| crystal | symmetry | case | method | result |
|---|---|---|---|---|
| Zr$_{4}$C$_{2}$SbS | P$\bar{6}$m2 | - | DFT-HSE06 | mean density of states in a window of roughly ±0.2 eV centred on E$_{F}$ 0.318 states/eV per atom |
| WMoIrAg | Pmma | - | DFT (LDA) | mean density of states in a window of roughly ±0.2 eV centred on E$_{F}$ 0.594 states/eV per atom |
| NbMoSe$_{3}$Te | Pmn2$_{1}$ | two-dimensional crystal, 2 layers thick | r2SCAN+D3(BJ) | mean density of states in a window of roughly ±0.2 eV centred on E$_{F}$ 0.756 states/eV per atom |
| TaNb$_{2}$Ge$_{6}$ (001) | C222 | 6.7 Å slab | DFT-HSE06 | mean density of states in a window of roughly ±0.2 eV centred on E$_{F}$ 0.666 states/eV per atom |
| BaNiSb (001) | P2$_{1}$3 | 10.2 Å slab | DFT-HSE06 | mean density of states in a window of roughly ±0.2 eV centred on E$_{F}$ 0.475 states/eV per atom |
| Ti$_{3}$Nb$_{2}$ (001) | I4/mmm | 21.8 Å slab | DFT-PBEsol | mean density of states in a window of roughly ±0.2 eV centred on E$_{F}$ 1.665 states/eV per atom |
| TaWGe | P$\bar{6}$2m | - | DFT-r2SCAN | mean density of states in a window of roughly ±0.2 eV centred on E$_{F}$ 0.300 states/eV per atom |
| Cr$_{3}$B$_{2}$ (101) | P4/mbm | 8.9 Å slab | DFT-HSE06 | mean density of states in a window of roughly ±0.2 eV centred on E$_{F}$ 0.417 states/eV per atom |
| Nb | Fd-3m | (111) surface, 11.0 Å film | DFT-r2SCAN | mean density of states in a window of roughly ±0.2 eV centred on E$_{F}$ 0.750 states/eV per atom |
| BaLa2Se3 | P-3m1 | (10-10) surface, 15.0 Å film | r2SCAN+rVV10 | mean density of states in a window of roughly ±0.2 eV centred on E$_{F}$ 0.577 states/eV per atom |
| IrCo$_{4}$Al$_{5}$ (110) | P4/mmm | 6.1 Å slab | DFT-r2SCAN | mean density of states in a window of roughly ±0.2 eV centred on E$_{F}$ 0.689 states/eV per atom |
| Ba$_{2}$CoN$_{2}$ | - | thin film exposing the (001) face, slab thickness of about 13 Å, surface indexed in the ordered cell | PBEsol+SOC | mean density of states in a window of roughly ±0.2 eV centred on E$_{F}$ 0.543 states/eV per atom; largest local spin magnetic moment μ$_{spin}$ 0.795 μB; magnitude of the largest atomic orbital magnetic moment 0.005 μB |